r2SCAN+SOC predicts that CrSnO2 (P63/mmc, No. 194) (moments alternating up-down-up-down) has a largest single-site spin moment (m_max) of 2.906 μ_B, a maximum absolute m_orb over all atomic sites of 0.026 μ_B and an E − E(FM start) of 2.176 meV per Cr atom. HSE06 gives CrCo2Te4 (C2/m) (on the lattice of CrRh2Te4) a largest single-site spin moment (m_max) of 3.473 μ_B. HSE06 predicts that MnPdSeS3 (Cm, No. 8) ([010] axis strained uniaxially by -0.8%) has a largest single-site spin moment (m_max) of 3.499 μ_B. HSE06 gives GdBiSO2 (Cm, No. 8) a largest single-site spin moment (m_max) of 6.847 μ_B. HSE06 gives Ca2RuBiO6 (Fm-3m, No. 225) a largest single-site spin moment (m_max) of 2.237 μ_B. CAM-B3LYP predicts that Cd2Mn2SSe3 (P1, No. 1) ([001] axis strained uniaxially by +1.2%) has a largest single-site spin moment (m_max) of 4.481 μ_B. PBEsol gives BaNiO2 (P3121, No. 152) a largest single-site spin moment (m_max) of 1.411 μ_B. PBE+U predicts that FeNbO4 (P-1) has a largest single-site spin moment (m_max) of 4.290 μ_B. TM predicts that PuO (R-3m) (+2.4% uniaxial strain along [1-100]) has a largest single-site spin moment (m_max) of 4.828 μ_B. r2SCAN+SOC gives PrTiGe (P4/nmm, No. 129) a largest single-site spin moment (m_max) of 2.133 μ_B and a maximum absolute m_orb over all atomic sites of 0.449 μ_B. r²SCAN predicts that Sr2CrNbO6 (C2/m) (spins alternating (001) planes) has a largest single-site spin moment (m_max) of 2.709 μ_B. optB88-vdW predicts that C12H20CoN2O12 (C2/m, No. 12) (0.5 GPa) has a largest single-site spin moment (m_max) of 2.658 μ_B.